DFT results

formula & symmetry & system & theory & result & experiment \\
\hline
NaLi2Y3S6 & C2/m & - & PBEsol & harmonic average of the effective mass of holes over crystal directions 0.876 m0; arithmetic mean of the Voigt and Reuss shear moduli 32.08 GPa; isotropic Young's modulus in the Voigt–Reuss–Hill (VRH) scheme 79.40 GPa; ω_max(Γ) of the simulation cell 290.7 1/cm; energy relative to the composition-weighted average of NaYS2 and LiYS2 in their R-3m forms 10.25 meV atom⁻¹; isotropic Poisson ratio (VRH) 0.238 & - \\
beta-tin Si & I41/amd & - & PBEsol & average DOS within approximately ±0.2 eV of the Fermi level 0.352 states/eV per atom; average band velocity magnitude at EF 12.63 10⁵ m/s; relative energy (diamond lattice taken as zero) 185.8 meV atom⁻¹ & - \\
ordered AlSe0.5S0.5 & R3m & - & rev-vdW-DF2 & harmonic average of the effective mass of holes over crystal directions 0.502 m0; arithmetic mean of the Voigt and Reuss shear moduli 19.76 GPa; isotropic Young's modulus in the Voigt–Reuss–Hill (VRH) scheme 49.23 GPa; C11 101.2 GPa; C12 26.74 GPa & - \\
Sc2AlN3 & P-3m1 & (10-10) plane strained biaxially by +3%, remaining dimensions unchanged & PBEsol & strain energy 29.50 meV atom⁻¹; half-trace of the in-plane stress tensor (compression negative) 14.65 GPa & - \\
RuIrAgMo & P3m1 & - & r2SCAN & ΔEf 0.19 eV atom⁻¹ & - \\
ordered Ga0.5Al0.5P & P-4m2 & - & PBEsol & min. optical phonon freq. at Γ (imag. as negative) 116.5 1/cm; lattice thermal conductivity (κxx + κyy + κzz)/3 at room temperature 47.04 W/(m·K); in-plane (⊥ c) lattice thermal conductivity at room temperature 50.20 W/(m·K); c-axis component of the lattice thermal conductivity tensor at room temperature 40.72 W/(m·K); isotropic average of the lattice thermal conductivity tensor at room temperature in the absence of isotopic disorder 48.13 W/(m·K) & - \\
Zr2HfC3 & I4/mmm & - & PBEsol & D_calc 8.744 g/cm³; mean nearest-neighbour (NN) spacing 2.314 Å; cell length a 3.288 Å; c lattice constant 13.95 Å; average Hf-site bond length (6 nearest neighbors) 2.320 Å & - \\
TiAl & P-3m1 & - & PW91 & average DOS within approximately ±0.2 eV of the Fermi level 0.773 states/eV per atom; average band velocity magnitude at EF 3.631 10⁵ m/s & - \\
ordered TlBiTe0.5Se1.5 & Cm & - & PET-OMAD-S (machine-learned potential) & transverse sound velocity vt of the polycrystalline aggregate 1.462 km s⁻¹; θD from the mean sound velocity 156.5 K & - \\
C16 Al2Cu & - & - & PBEsol & cell length a 5.996 Å; c lattice constant 4.832 Å; D_calc 4.492 g/cm³; mean nearest-neighbour (NN) spacing 2.511 Å & a = 6.06 Å (C16), density = 4.36 g/cm³ (θ) \\
WMoCSi & P3m1 & - & r2SCAN & average DOS within approximately ±0.2 eV of the Fermi level 0.314 states/eV per atom; average band velocity magnitude at EF 4.607 10⁵ m/s; unscreened plasma energy averaged over polarisation directions 3.925 eV; Drude plasma frequency for light polarized in the basal plane 3.386 eV; c-axis Drude plasma frequency 4.825 eV; direction-averaged ρλ 16.30 10⁻¹⁶ Ω m² & - \\
CuRu3 & P-6m2 & - & MACE-MPA-0 (machine-learned potential) & K0 255 GPa & - \\